Pt2Pb3 (P-3m1) was studied in AM05 (remark: without LO-TO splitting), where its top optical phonon equals 117 cm-1.

Within rVV10, Zr3Rh2Ga4 (P-6) is found to have a volume of 17.8 Å³/atom.